Calculated properties

## ZnWN$_{2}$ (space group R3m)
r2SCAN+rVV10, averaged at 300 K results
mean hole effective mass m$_{h}$*: 0.52 m_0

## Ruddlesden-Popper Sr$_{2}$HfO$_{4}$ (space group I4/mmm)
HSE06 hybrid DFT results
remark: without LO-TO splitting
maximum zone-center phonon frequency (no LO-TO splitting): 613 cm-1

## SnAs$_{2}$S (space group P2$_{1}$/m)
HSE06 hybrid DFT results
theoretical E$_{g}$^dir: 0.63 eV

## YAu$_{2}$Al$_{2}$ (space group I4/mmm), element: Au
PBEsol, harmonic results
lowest zone-centre optic phonon wavenumber calculated with PBEsol (negative when imaginary): 70 cm-1
GGA-PBEsol frequency of the top Gamma-point phonon excluding the LO shift: 318 cm-1
lowest cell-doubling zone-boundary phonon frequency from PBEsol (imaginary frequencies given as negative): 45 cm-1
most negative phonon frequency (PBEsol, 0 if no imaginary modes): 0 cm-1
maximum phonon frequency (PBEsol): 338 cm-1
average phonon frequency (PBEsol): 161 cm-1

## NaTbW$_{2}$O$_{8}$ (space group P1)
r2SCAN, of the electrons alone, at long wavelengths results
index of refraction (n): 1.999
birefringence δ: 0.107

## YCu$_{2}$Al$_{3}$ (space group P6/mmm)
r2SCAN meta-GGA results
cell volume per atom: 16.4 Å³/atom

## La$_{3}$Ge (space group Pm-3m)
isotropic Eliashberg theory in PBEsol results
isotropic Eliashberg T$_{c}$: 10.3 K

## NaLuTe2 (space group R-3m)
HSE06 hybrid DFT results
theoretical E$_{gap}$: 1.88 eV

## MgVFe4Si2 (space group P4/mmm)
r2SCAN meta-GGA results
modulus of rigidity (G): 141 GPa
Young's modulus E: 351 GPa

## NaLi5Sb2 (space group P4/mmm)
r2SCAN meta-GGA results
electronic dielectric constant: 8.23
minimum optical phonon frequency at q = 0: 63 cm-1
highest Γ-point phonon frequency including LO–TO splitting: 379 cm-1
average polar-mode frequency ⟨ω⟩: 90 cm-1

## Heusler Au$_{2}$MnAl
r2SCAN meta-GGA results
cell volume per atom: 16.1 Å³/atom

## Zr6OsBi2 (space group P-62m), element: Os
PBEsol, harmonic results
lowest zone-centre optic phonon wavenumber calculated with PBEsol (negative when imaginary): 70 cm-1
GGA-PBEsol frequency of the top Gamma-point phonon excluding the LO shift: 221 cm-1
lowest cell-doubling zone-boundary phonon frequency from PBEsol (imaginary frequencies given as negative): 10 cm-1
most negative phonon frequency (PBEsol, 0 if no imaginary modes): 0 cm-1
maximum phonon frequency (PBEsol): 224 cm-1
average phonon frequency (PBEsol): 129 cm-1